| Formula | System | Method | Remark | Result |
|---|---|---|---|---|
| a free-standing (001) film of 6 cation layers cut from polar orthorhombic (Pca21) HfO2 | polar axis c, with 2 × (OH⁻ added on the positive face and H⁺ added on the negative face) per 26 Å² cell, faces named by its polarization as cut | r2SCAN+rVV10 | not checked against measurements; the film left that phase as it relaxed, and what it became depends on the search | ⟨M–O⟩ bond length of 2-coordinated O at the negative polar (P⁻) termination 1.99 Å; mean QTAIM charge of O coordinated by 2 cations at the negative-polarization surface -1.27 e; ⟨M–O⟩ bond length of 3-coordinated O at the negative polar (P⁻) termination 2.10 Å; mean QTAIM charge of O coordinated by 3 cations at the negative-polarization surface -1.32 e; avg. OH–cation bond length (CN 2, negative polar face) 2.17 Å; average net Bader charge of 2-fold cation-coordinated OH at the negative polar surface -0.68 e |
| a free-standing (010) film of 6 cation layers cut from polar orthorhombic (Pca21) Hf0.5Zr0.5O2 | polar axis c, Hf and Zr in alternate planes, in-plane lattice relaxed, with areas as cut, bare | r2SCAN+rVV10 | not checked against measurements | ⟨M–O⟩ bond length of 2-coordinated surface O atoms 1.98 Å; Bader partial charge averaged over surface oxygen atoms bridging 2 cations -1.22 e; ⟨M–O⟩ bond length of 4-coordinated surface O atoms 2.23 Å; Bader partial charge averaged over surface oxygen atoms bridging 4 cations -1.37 e |
| a free-standing (001) film of 6 cation layers cut from polar orthorhombic (Pca21) ZrO2 | polar axis c, at -1.5% biaxial strain, with 1 × (OH⁻ added on the positive face and H⁺ added on the negative face) per 26 Å² cell | r2SCAN+rVV10 | not checked against measurements | average bond length of 2-fold coordinated O at the positive polar surface 2.00 Å; avg. Bader charge of O (CN = 2, +P surface) -1.29 e; average bond length of 4-fold coordinated O at the positive polar surface 2.20 Å; avg. Bader charge of O (CN = 4, +P surface) -1.36 e; mean bond distance to the cations for 2-coordinate OH on the positively polarised face 2.23 Å; mean Bader charge of μ_2-OH on the face at the positive end of the polarization -0.71 e |